an extra Mo atom in amorphous Al3O3N (charge 0, mean over cells' lowest sites) was studied in r2SCAN (remark: this method missed its lab check; a learned potential made the glass), where its distance from Mo to its nearest neighbor equals 2.17 Å.